Simulation summary

r²SCAN gives LaAu<sub>3</sub>In<sub>2</sub> [P6<sub>3</sub>/mmc, No. 194] a formation energy of -0.61 eV/atom.
HSE06 with spin-orbit coupling predicts that BiAsTe<sub>2</sub>S [R3m, No. 160] has a fraction of the CBM spin texture along a single axis (HSE06) of 50 %, a CBM spin splitting (HSE06) of 15 meV, a HSE06+SOC band gap of 0.20 eV, a VB-edge spin splitting Δ<sub>v</sub> from HSE06 of 109 meV, a HSE06 linear spin-splitting constant α<sub>CBM</sub> of 1.25 eV Å and a HSE06-calculated overall uniaxial share of spin polarisation at the conduction band edge of 50 %.
r2SCAN+rVV10 predicts that Pt<sub>5</sub>Hf<sub>4</sub>SnS<sub>20</sub> [P2/m, No. 10] has a shear modulus of 30 GPa and a Young's modulus of elasticity of 73 GPa.
G0W0 from r2SCAN gives spinel CdAl2S4 [Fd-3m] a G₀W₀ valence-band complexity factor of 13.1, a minimum directional hole effective mass (G₀W₀) of 0.92 mₑ, a one-shot GW effective mass of holes in the heaviest direction of 0.92 mₑ, an assured G₀W₀ valence-band complexity factor of 7.6 and an assured m*<sub>DOS</sub>,h (G₀W₀) of 3.87 mₑ.
r²SCAN gives HfTi<sub>4</sub>Mo<sub>3</sub>(01-18) [R-3m, No. 166] a surface formation energy of 2.21 J/m2.
HSE06 gives cristobalite-type phosphorus oxynitride [I2<sub>1</sub>2<sub>1</sub>2<sub>1</sub>, No. 24] a calculated band gap of 6.81 eV.
Slack's formula on r2SCAN+rVV10's elastic constants predicts that La<sub>2</sub>BiO<sub>2</sub> [Cmce, No. 64] has a phonon thermal conductivity at room temperature (Slack model) of 2.6 W m⁻¹ K⁻¹.
r²SCAN gives Pd<sub>2</sub>CuBe<sub>3</sub> [P4/mmm, No. 123] a ρ<sub>calc</sub> of 7.88 g/cc, an energy above the convex hull of competing phases of 16 meV per atom, an E<sub>coh</sub> of 4.32 eV/atom and a density of states at the Fermi level of 0.25 per eV per atom.
r2SCAN with the gap of HSE06, with independent particles predicts that iron oxyfluoride [Pmn2<sub>1</sub>, No. 31] has a k (film, λ = 193 nm) of 1.29 and a thin-film refractive index (n) at λ = 193 nm of 1.83.
r2SCAN+U+rVV10 predicts that Pb<sub>2</sub>CdMnS<sub>2</sub>Br<sub>4</sub> [C2/m, No. 12] has a formation energy of -1.00 eV/atom.
r2SCAN's bands fitted to HSE06's (with spin-orbit coupling) predicts that Sb2TeS2 [Pnma] (temperature: 900, bands: hse06, carriers: holes, doping: 19) has an E<sub>g</sub> used (HSE06+SOC) of 1.59 eV.
PBEsol gives Ca<sub>2</sub>ReC<sub>2</sub>(011) [Pnma, No. 62] a surface formation energy of 1.01 J/m2.
r²SCAN gives Pd<sub>2</sub>AuZn [P4/mmm, No. 123] an electrical resistivity of a square nanowire 8 nm wide at room temperature (r2SCAN) of 23.1 micro-ohm cm.
HSE06 gives boron monosulfide [R-3, No. 148] a calculated minimum vertical gap between the valence and conduction bands of 4.40 eV.
HSE06, on the structure from r2SCAN gives GdAu<sub>3</sub>O<sub>6</sub> [R-3, No. 148] a high-frequency dielectric constant (HSE06) of 5.69.
In the lab, GaN (P63mc) shows a thermal conductivity of 2 W/(cm K) (single crystal, 1e+18 carriers per cm³, in the basal plane, 298 K, n-type, laser flash) and a thermal conductivity of 200 W/(m K) (along c). Boltzmann equation in PET-MAD, on a structure that the potential relaxed and DFT didn't predicts that zinc-blende gallium nitride [F-43m, No. 216] (temperature: 300) has a fractional contribution of the wave-like channel to κ<sub>ph</sub> at room temperature from the BTE using a machine-learning potential (MLP) of 0.98 %, a Γ<sub>4ph</sub>/Γ<sub>total</sub> of heat-carrying modes (300 K, BTE, ML potential) of 6.6 %, a phonon MFP at 50% of cumulative κ<sub>L</sub> at room temperature from the Boltzmann transport equation with an MLIP of 264.0 nm, a κ<sub>L</sub> along a at room temperature (MLIP, BTE) of 219.91 W m⁻¹ K⁻¹, a κ<sub>L</sub> along b at room temperature (BTE, MLIP) of 219.91 W m⁻¹ K⁻¹ and a phonon thermal conductivity along the c axis at room temperature from the BTE with an ML potential of 219.91 W m⁻¹ K⁻¹.